Computed values

Within r2SCAN with HSE06 band edges, niobium incorporated on the tin sublattice in rutile tin(IV) oxide (remark: further charges may be stable) is found to have a number of unpaired electrons in the +1 charge state of 0.00 and a number of unpaired electrons in the 0 charge state of 1.
The (110) surface of MgGeAs2 (I-42d) (ending in As over MgGe) was studied in r2SCAN meta-GGA, where its As surface-atom displacement along the outward normal, referenced to the slab center equals 0.31 Å.